Simulation summary

According to PBEsol, quartz-type GeO2 (remark: doubtful) has a mean distance to the nearest neighbour of 1.769 Å.